Calculated properties

We ran RPBE on CuIr [P4/mmm] (remark: doubtful: it includes the strain energy of another functional's geometry) and found that its mixing energy relative to Ir and Cu in the Fm3̄m structure is 269.9 meV atom⁻¹.